DFT results

compound & method & remark & energy barrier for migration of the pair formed by Mo on a Ru site and a Ru vacancy [eV] \\
\hline
Mo diffusion in bulk hcp Ru & PBEsol & the same calculation in r2SCAN missed its lab check & 2.52 \\